Calculated properties

HSE06 predicts that 3C-SiC has a N_v*K* for holes (HSE06) of 8.4, a hole mass m_h along the lowest-mass direction with the HSE06 hybrid functional of 0.68 m0, a largest eigenvalue of the HSE06 hole effective mass tensor of 0.68 m0, a min[E_VB1(k) − E_VB2(k)] for the top two valence bands near the VBM (HSE06) of 0.00 eV, an assured p-type complexity factor at the HSE06 level of 8.4 and an assured hole density-of-states effective mass (HSE06) of 2.83 m0.
HSE06 gives Al2BiAs in I-42d, No. 122 a N_v*K* for holes (HSE06) of 0.8, a hole mass m_h along the lowest-mass direction with the HSE06 hybrid functional of 0.31 m0, a largest eigenvalue of the HSE06 hole effective mass tensor of 0.54 m0, a min[E_VB1(k) − E_VB2(k)] for the top two valence bands near the VBM (HSE06) of 0.09 eV, an assured p-type complexity factor at the HSE06 level of 0.8 and an assured hole density-of-states effective mass (HSE06) of 0.38 m0.
HSE06 gives MgCdZn2S4 in Pmm2, No. 25 a N_v*K* for holes (HSE06) of 4.0, a hole mass m_h along the lowest-mass direction with the HSE06 hybrid functional of 0.33 m0, a largest eigenvalue of the HSE06 hole effective mass tensor of 19.55 m0, a min[E_VB1(k) − E_VB2(k)] for the top two valence bands near the VBM (HSE06) of 0.05 eV, an assured p-type complexity factor at the HSE06 level of 3.1 and an assured hole density-of-states effective mass (HSE06) of 1.59 m0.
HSE06 gives CuAl2AsSe2 in I-4m2 a N_v*K* for holes (HSE06) of 0.8, a hole mass m_h along the lowest-mass direction with the HSE06 hybrid functional of 0.78 m0, a largest eigenvalue of the HSE06 hole effective mass tensor of 1.00 m0, a min[E_VB1(k) − E_VB2(k)] for the top two valence bands near the VBM (HSE06) of 0.07 eV, an assured p-type complexity factor at the HSE06 level of 0.8 and an assured hole density-of-states effective mass (HSE06) of 0.75 m0.
HSE06 gives SrCa2Pb4S7 in I4/mmm a N_v*K* for holes (HSE06) of 8.4, a hole mass m_h along the lowest-mass direction with the HSE06 hybrid functional of 0.18 m0, a min[E_VB1(k) − E_VB2(k)] for the top two valence bands near the VBM (HSE06) of 0.00 eV, an assured p-type complexity factor at the HSE06 level of 8.4 and an assured hole density-of-states effective mass (HSE06) of 1.13 m0.
HSE06 predicts that InAlP2 in Pmn21 has a N_v*K* for holes (HSE06) of 4.1, a hole mass m_h along the lowest-mass direction with the HSE06 hybrid functional of 0.19 m0, a largest eigenvalue of the HSE06 hole effective mass tensor of 18.14 m0, a min[E_VB1(k) − E_VB2(k)] for the top two valence bands near the VBM (HSE06) of 0.11 eV, an assured p-type complexity factor at the HSE06 level of 4.1 and an assured hole density-of-states effective mass (HSE06) of 1.16 m0.
HSE06 gives MgZn2BeTe4 in I-42m, No. 121 a N_v*K* for holes (HSE06) of 1.6, a hole mass m_h along the lowest-mass direction with the HSE06 hybrid functional of 0.53 m0, a largest eigenvalue of the HSE06 hole effective mass tensor of 0.53 m0, a min[E_VB1(k) − E_VB2(k)] for the top two valence bands near the VBM (HSE06) of 0.01 eV, an assured p-type complexity factor at the HSE06 level of 1.6 and an assured hole density-of-states effective mass (HSE06) of 0.74 m0.
HSE06 gives Cu3Ga3Si5P8S4 in I-4, No. 82 a N_v*K* for holes (HSE06) of 5.1, a hole mass m_h along the lowest-mass direction with the HSE06 hybrid functional of 0.66 m0, a largest eigenvalue of the HSE06 hole effective mass tensor of 1.93 m0, a min[E_VB1(k) − E_VB2(k)] for the top two valence bands near the VBM (HSE06) of 0.00 eV, an assured p-type complexity factor at the HSE06 level of 4.1 and an assured hole density-of-states effective mass (HSE06) of 2.13 m0.
HSE06 predicts that chalcopyrite MgSiAs2 has a N_v*K* for holes (HSE06) of 0.9, a hole mass m_h along the lowest-mass direction with the HSE06 hybrid functional of 0.25 m0, a largest eigenvalue of the HSE06 hole effective mass tensor of 0.53 m0, a min[E_VB1(k) − E_VB2(k)] for the top two valence bands near the VBM (HSE06) of 0.20 eV, an assured p-type complexity factor at the HSE06 level of 0.9 and an assured hole density-of-states effective mass (HSE06) of 0.36 m0.
HSE06 gives Cu2BeGeS4 in I-4, No. 82 a N_v*K* for holes (HSE06) of 1.0, a hole mass m_h along the lowest-mass direction with the HSE06 hybrid functional of 0.64 m0, a largest eigenvalue of the HSE06 hole effective mass tensor of 0.89 m0, a min[E_VB1(k) − E_VB2(k)] for the top two valence bands near the VBM (HSE06) of 0.10 eV, an assured p-type complexity factor at the HSE06 level of 1.0 and an assured hole density-of-states effective mass (HSE06) of 0.77 m0.
HSE06 predicts that MgBeTe2 in I-42d, No. 122 has a N_v*K* for holes (HSE06) of 1.1, a hole mass m_h along the lowest-mass direction with the HSE06 hybrid functional of 0.57 m0, a largest eigenvalue of the HSE06 hole effective mass tensor of 0.65 m0, a min[E_VB1(k) − E_VB2(k)] for the top two valence bands near the VBM (HSE06) of 0.01 eV, an assured p-type complexity factor at the HSE06 level of 1.1 and an assured hole density-of-states effective mass (HSE06) of 0.66 m0.
HSE06 gives CaAl2Si2-type BaMg2As2 in P-3m1, No. 164 a N_v*K* for holes (HSE06) of 1.1, a hole mass m_h along the lowest-mass direction with the HSE06 hybrid functional of 0.50 m0, a largest eigenvalue of the HSE06 hole effective mass tensor of 0.74 m0, a min[E_VB1(k) − E_VB2(k)] for the top two valence bands near the VBM (HSE06) of 0.04 eV, an assured p-type complexity factor at the HSE06 level of 1.1 and an assured hole density-of-states effective mass (HSE06) of 0.61 m0.
HSE06 gives InGaP2 in Pmc21, No. 26 a N_v*K* for holes (HSE06) of 1.1, a hole mass m_h along the lowest-mass direction with the HSE06 hybrid functional of 0.27 m0, a largest eigenvalue of the HSE06 hole effective mass tensor of 1.00 m0, a min[E_VB1(k) − E_VB2(k)] for the top two valence bands near the VBM (HSE06) of 0.04 eV, an assured p-type complexity factor at the HSE06 level of 1.1 and an assured hole density-of-states effective mass (HSE06) of 0.54 m0.
HSE06 gives BeTe in F-43m, No. 216 a N_v*K* for holes (HSE06) of 2.2, a hole mass m_h along the lowest-mass direction with the HSE06 hybrid functional of 0.37 m0, a largest eigenvalue of the HSE06 hole effective mass tensor of 0.37 m0, a min[E_VB1(k) − E_VB2(k)] for the top two valence bands near the VBM (HSE06) of 0.00 eV, an assured p-type complexity factor at the HSE06 level of 2.2 and an assured hole density-of-states effective mass (HSE06) of 0.63 m0.
HSE06 gives Mg2SbI in I-42d, No. 122 a N_v*K* for holes (HSE06) of 2.7, a hole mass m_h along the lowest-mass direction with the HSE06 hybrid functional of 2.49 m0, a largest eigenvalue of the HSE06 hole effective mass tensor of 2.83 m0, a min[E_VB1(k) − E_VB2(k)] for the top two valence bands near the VBM (HSE06) of 0.00 eV, an assured p-type complexity factor at the HSE06 level of 2.6 and an assured hole density-of-states effective mass (HSE06) of 3.77 m0.
HSE06 predicts that MgZnBe2Te4 in P21 has a N_v*K* for holes (HSE06) of 0.9, a hole mass m_h along the lowest-mass direction with the HSE06 hybrid functional of 0.39 m0, a largest eigenvalue of the HSE06 hole effective mass tensor of 0.94 m0, a min[E_VB1(k) − E_VB2(k)] for the top two valence bands near the VBM (HSE06) of 0.05 eV, an assured p-type complexity factor at the HSE06 level of 0.9 and an assured hole density-of-states effective mass (HSE06) of 0.51 m0.